## KNaTe (Pnma), Na-on-K antisite
r2SCAN+rVV10 with HSE06 band edges results
emission FWHM at room temperature for electron capture in charge state +1: 0.34 eV

## MgZn4S5 (P3m1), Li at the Mg position, site 1a at 0 0 0
r2SCAN with HSE06 band edges results
remark: further charges may be stable
emission FWHM at room temperature for electron capture in charge state 0: 0.41 eV

## Sr2ZrO4 (Pbam), La at the Sr position
r2SCAN with HSE06 band edges results
remark: further charges may be stable
luminescence band width at room temperature for capture of a hole by the defect with charge 0: 0.63 eV

## Sr3Al3Ge2SbO14 (P321), Mg at the Al position
r2SCAN with HSE06 band edges results
remark: further charges may be stable
emission FWHM at room temperature for electron capture in charge state 0: 0.71 eV

## rutile tin(IV) oxide, Cr at the Sn position
HSE results
remark: further charges may be stable
luminescence band width at room temperature for capture of a hole by the defect with charge -1: 0.62 eV

## barium aluminum borate difluoride (P-62c), Eu at the Ba position
r2SCAN with HSE06 band edges results
remark: further charges may be stable
emission FWHM at room temperature for electron capture in charge state +1: 0.65 eV

## BaCu2O2 (I41/amd), Dy at the Cu position
r2SCAN with HSE06 band edges results
remark: further charges may be stable
luminescence band width at room temperature for capture of a hole by the defect with charge +1: 0.37 eV

## 6H-carborundum (P63mc), C vacancy, site 2b at 1/3 2/3 0.04
r2SCAN with HSE06 band edges results
luminescence band width at room temperature for capture of a hole by the defect with charge +1: 0.50 eV